formula & symmetry & case & functional & remark & surface energy [J/m2] \\
\hline
(11-20)-oriented rhombohedral Si2CGe surface & R3m, rhombohedral & film thickness 3.4 Å & PBE & - & 0.43 \\
VMnAlB2 & Amm2 & (010) surface, 5.8 Å film & SevenNet-0 (machine-learned potential) & - & 2.70 \\
(010)-oriented monoclinic zirconium titanium nitride ZrTi3N4 surface & C2/m, monoclinic & film thickness 4.6 Å & PBEsol & - & 3.03 \\
(0001)-oriented hexagonal La2O3 surface & P-3m1, trigonal & film thickness 6.0 Å & PBE & doubtful: it includes the strain energy of another functional's geometry & 0.59 \\